Computed values

Task: estimate the HSE06-D3(BJ)//r2SCAN+rVV10 result for the reaction O-W(NtBu)2(NMe2)* + N2H4 → O-W(NtBu)2(NHNH2)* + HNMe2 (co-reactant's ligand exchange; following O-H* + W(NtBu)2(NMe2)2 → O-W(NtBu)2(NMe2)* + HNMe2; the grafted W is bonded to one O of the surface) on α-cristobalite SiO2(101) slab with 4.9 single Si–OH groups per square nanometer of surface (lateral cell size 1.63 nm²).
Answer: post-reaction slab LUMO (vs. vacuum, any volatile product removed) -1.48 eV